DFT results

r²SCAN gives an O atom (neighbours In at 2.12 Å (which has 5 O), In at 2.16 Å (5 O), In at 2.20 Å (4 O), In at 2.30 Å (6 O); 2.41 Å from the defect) at an O vacancy (charge +1; the missing O was bonded to 3 In and 1 Zn; nearest metals In at 1.8 Å, In at 2.2 Å, Zn at 2.2 Å, In at 2.8 Å and In at 3.6 Å) in amorphous In-Zn oxide (In:Zn = 2:1) (remark: a learned potential made the glass; it may ionize in a larger cell; this form is never the stable one in HSE06) a l = 0 component of the spin population in the atom's PAW augmentation sphere of 0.007 electrons and a p-projected spin density integrated over the atomic PAW sphere of 0.043 electrons. r2SCAN+rVV10 predicts that the etch step (*Si)(*SiH)SiF2 → the surface without it + SiF2(g) (SiF2 leaving; once the site has reacted with 1 HF) on H-terminated Si(110) (one H per surface Si atom) (1.25 nm² surface cell) (remark: its k-points omit Γ, so the gap may be too wide) has an E<sub>LUMO</sub> − E<sub>vac</sub> of the slab (after the step, any gaseous product desorbed) of -3.47 eV.